Computed values

formula, case, theory, remark, result
reaction Ru(hfac)2(CO)2* → Ru(hfac)2(CO)* + CO* on Ru(0001) precovered with 13.2 Al per nm², "1.59 nm² cell, hfac: hexafluoroacetylacetonate", harmonic transition-state theory on rev-vdW-DF2, "this method missed its lab check on clean surfaces' barriers; the surface itself rearranges; an adsorbed state may be short-lived; the search may have missed a lower arrangement of the layer; may be too fast, as any rise to the separated fragments isn't counted", log10 of the forward rate constant in s⁻¹ at 200 °C 10.0; log10 of the forward rate constant in s⁻¹ at 300 °C 10.4; log10 of the forward rate constant in s⁻¹ at 400 °C 10.7
β-trisilicon tetranitride, "aluminum-vacancy pair (AlSi–VN), on the N site with 3 Si neighbours at a mean 1.74 Å, net spin 1 μB at charge -1 and 0 μB at charge -2", DD-r2SCAN, "the pair isn't bound at some charges; such barriers missed their lab check, and real ones can be far lower", "classical electron capture barrier at charge -1 from the configuration coordinate diagram 0.53 eV; non-radiative electron-capture barrier by Marcus theory, starting from charge state -1 0.52 eV"